DFT results

KBa3GeSe3 (I-43m) by HSE -> theoretical VBM–CBM gap 1.68 eV
HfMnSi (Pnma, No. 62) by r²SCAN -> theoretical VBM–CBM gap 0.00 eV
Mg4Zn3O7 (C2/m) by HSE -> theoretical VBM–CBM gap 4.09 eV
ruarsite (RuAsS) (P21/c) by HSE -> theoretical VBM–CBM gap 1.59 eV; vs experiment: optical gap 1.2 eV (arsenopyrite type, 298 K, approximate, diffuse reflectance)
Mg27Cd8SnTe36 (P-4m2) by HSEsol -> theoretical VBM–CBM gap 1.51 eV
Ti2Mo4ZnSnC4 (P-6m2, No. 187) by r²SCAN -> theoretical VBM–CBM gap 0.00 eV
CuCdGeO4 (Pnma, No. 62) by HSE -> theoretical VBM–CBM gap 3.07 eV
Na2IrN (Cmcm, No. 63) by r2SCANh -> theoretical VBM–CBM gap 0.43 eV
La2S3 (Pnma) by HSE -> theoretical VBM–CBM gap 1.73 eV; vs experiment: La2S3 (phase not stated): band gap 2.8 eV
Ni29Ir2O32 (C2/m, No. 12) by r2SCAN+U -> theoretical VBM–CBM gap 1.20 eV
GaAl4P5 (P21) by HSE -> theoretical VBM–CBM gap 2.54 eV
GaCr2RhO6 (C2/c, No. 15) by HSE -> theoretical VBM–CBM gap 3.60 eV
ScGaO3 (R-3, No. 148) by HSE -> theoretical VBM–CBM gap 6.20 eV
Ga4Sb3S4 (P312, No. 149) by HSE -> theoretical VBM–CBM gap 1.45 eV
Bi4Ge5HO14(BO3) (P1, No. 1) by r2SCANh -> theoretical VBM–CBM gap 4.67 eV
Ti3GeO8 (C222, No. 21) by HSE -> theoretical VBM–CBM gap 3.96 eV
K12Ti11WS30 (P1, No. 1) by r2SCANh -> theoretical VBM–CBM gap 1.14 eV
Cd2ZnBeTe4 (I-42m, No. 121) by r²SCAN -> theoretical VBM–CBM gap 1.73 eV
Se2S6 (Fddd) by HSE -> theoretical VBM–CBM gap 2.67 eV
CsTbTeCl2 (Pnma) by HSEsol (remark: 4f levels left out) -> theoretical VBM–CBM gap 2.64 eV
Fe2TaAl (P4/mmm, No. 123) by HSE -> theoretical VBM–CBM gap 1.10 eV
SrLaO(OH)Se (R-3m, No. 166) by G0W0 with spin-orbit coupling -> theoretical VBM–CBM gap 3.77 eV
Ti35N36 (P2/m, No. 10) by r²SCAN -> theoretical VBM–CBM gap 0.00 eV
Pt4AsTe3 (R-3m, No. 166) by r²SCAN -> theoretical VBM–CBM gap 0.00 eV
silicon dioxide (SiO2) (Ia-3, No. 206) by HSE -> theoretical VBM–CBM gap 7.76 eV; vs experiment: SiO2 (amorphous): band gap 9.3 eV (photoconductivity)
YAgS4 (P4/nbm) by HSE -> theoretical VBM–CBM gap 1.59 eV
Zn7Mo16TcO56 (P1, No. 1) by r²SCAN -> theoretical VBM–CBM gap 0.55 eV
Y3PON4 (I4/mcm) by HSE -> theoretical VBM–CBM gap 2.68 eV
Ag3InF6 (R3, No. 146) by DD-RSH-CAM with spin-orbit coupling -> theoretical VBM–CBM gap 5.08 eV
BiAlS3 (Cm, No. 8) by evGW0 -> theoretical VBM–CBM gap 3.03 eV
ordered Ba0.75Ca0.25O (Amm2, No. 38) by r²SCAN -> theoretical VBM–CBM gap 2.78 eV
TmPS (Pnma, No. 62) by HSE (remark: 4f levels left out) -> theoretical VBM–CBM gap 0.43 eV